- PbSnSTe (P4/mmm, no. 123): PET-MAD-S 1.6 (machine-learned potential) shear modulus (Hill average) 22.84 GPa, Young's modulus (Hill average) 58.84 GPa, elastic constant C11 79.93 GPa, elastic constant C12 51.65 GPa, elastic constant C13 10.69 GPa, elastic constant C33 110.5 GPa
- YGaSnSi (P4/mmm): SevenNet-l3i5 (machine-learned potential) shear modulus (Hill average) 9.67 GPa, Young's modulus (Hill average) 27.45 GPa, elastic constant C11 76.09 GPa, elastic constant C12 54.70 GPa, elastic constant C13 44.19 GPa, elastic constant C33 71.52 GPa